Computed values

crystal	symmetry	case	functional	remark	defect formation energy [eV]
tetragonal CsNaMg2Sb2	P4mm, tetragonal	neutral antimony vacancy (site 2 of 2), 24-atom host supercell, chemical potentials taken from the elemental phases	PET-MAD-S 1.6 (machine-learned potential)	-	3.31
monoclinic Nb4AsP3	Pc, monoclinic	neutral phosphorus vacancy (site 2 of 3), 32-atom host supercell, chemical potentials taken from the elemental phases	DFT-r2SCAN	-	4.56
monoclinic SnTaNbO6	Cm, monoclinic	neutral oxygen vacancy (site 6 of 6), 27-atom host supercell, chemical potentials taken from the elemental phases	DFT (LDA)	doubtful: it includes the strain energy of another functional's geometry	5.64
tetragonal Hf4ZrC2N3	I4mm, tetragonal	neutral zirconium vacancy, 50-atom host supercell, chemical potentials taken from the elemental phases	SG4	doubtful: it includes the strain energy of another functional's geometry	7.22
hexagonal Nb4ZnSnC2	P-6m2, hexagonal	neutral zinc on the tin site, 32-atom host supercell, chemical potentials taken from the elemental phases	r2SCAN+D3(BJ)-ATM	doubtful	-0.32
monoclinic LaRuSn	C2/m, monoclinic	neutral native ruthenium interstitial, 36-atom host supercell, chemical potentials taken from the elemental phases	DFT-HSE06	doubtful: it includes the strain energy of another functional's geometry	1.95
monoclinic W2MoGe3Si3	Cm, monoclinic	neutral germanium vacancy (next to 2 Ge, 2 Mo, 3 Si and 3 W), 27-atom host supercell, chemical potentials taken from the elemental phases	optB88-vdW	doubtful: it includes the strain energy of another functional's geometry	1.03
tetragonal AgInGa2	P4/mmm, tetragonal	neutral gallium on the silver site, 32-atom host supercell, chemical potentials taken from the elemental phases	SevenNet-0 (machine-learned potential)	-	0.11
monoclinic ScGaN2	C2/m, monoclinic	neutral nitrogen vacancy (next to 2 Ga and 4 Sc), 32-atom host supercell, chemical potentials taken from the elemental phases	DFT-PBEsol	-	3.21
orthorhombic InGaAs2	Pmm2, orthorhombic	neutral indium on the arsenic site (next to 4 Ga), 24-atom host supercell, chemical potentials taken from the elemental phases	BEEF-vdW	doubtful: it includes the strain energy of another functional's geometry	2.29
tetragonal Y2O2BrI	P4mm, tetragonal	neutral iodine on the bromine site, 48-atom host supercell, chemical potentials taken from the elemental phases	r2SCAN+D3(BJ)	-	0.59
trigonal Au3Ag7Al	P3, trigonal	neutral silver on the gold site, 33-atom host supercell, chemical potentials taken from the elemental phases	PET-OMAD-S (machine-learned potential)	-	0.17
TiNb3CN3	Pm-3m	neutral Nb-on-Ti antisite, 32-atom cell, from the pure elements	AM05	doubtful: it includes the strain energy of another functional's geometry	1.42
tetragonal TiFe3Al2	P4/mmm, tetragonal	neutral interstitial carbon atom, 24-atom host supercell, chemical potentials taken from the elemental phases	DFT-r2SCAN	doubtful: it includes the strain energy of another functional's geometry	1.75
trigonal Sr3PtGa3Ge2	P31m, trigonal	neutral germanium vacancy, 27-atom host supercell, chemical potentials taken from the elemental phases	DFT-HSE06	doubtful: it includes the strain energy of another functional's geometry	0.37
orthorhombic Ca3ZnO4	Pmn2_1, orthorhombic	neutral zinc on the calcium site (site 1 of 2), 32-atom host supercell, chemical potentials taken from the elemental phases	r2SCAN-L	doubtful: it includes the strain energy of another functional's geometry	3.29
tetragonal PtPd4Cu4	I4/mmm, tetragonal	neutral platinum on the copper site, 27-atom host supercell, chemical potentials taken from the elemental phases	r2SCAN+SOC	doubtful: it includes the strain energy of another functional's geometry	0.10
tetragonal KNaMg2Bi2	P4mm, tetragonal	neutral potassium vacancy, 24-atom host supercell, chemical potentials taken from the elemental phases	DFT-r2SCAN	-	1.95
La3Ru2Zn9	C2/m	neutral La interstitial, 28-atom cell, from the pure elements	DFT-r2SCAN	-	2.02
rhombohedral Ti2Ta2Ru3Cu	R3m, rhombohedral	neutral titanium vacancy (next to 3 Cu and 5 Ru), 32-atom host supercell, chemical potentials taken from the elemental phases	DFT-PBEsol	doubtful	2.11
monoclinic In4Ga2PAs5	Pm, monoclinic	neutral arsenic vacancy (site 3 of 5), 24-atom host supercell, chemical potentials taken from the elemental phases	r2SCAN+D3(BJ)	-	2.79
monoclinic Pt3Ag	C2/m, monoclinic	neutral silver on the platinum site (next to 3 Ag and 9 Pt), supercell of 36 atoms, under silver-rich conditions	DFT-HSE06	doubtful: it includes the strain energy of another functional's geometry	0.26
monoclinic Cd2Zn4S5Se	Cm, monoclinic	neutral zinc on the cadmium site (next to 4 S), 36-atom host supercell, chemical potentials taken from the elemental phases	MACE-MPA-0 (machine-learned potential)	-	-0.40
tetragonal Nb2VAu2	I4/mmm, tetragonal	neutral vanadium on the gold site, 25-atom host supercell, chemical potentials taken from the elemental phases	DFT-HSE06	doubtful: it includes the strain energy of another functional's geometry	1.18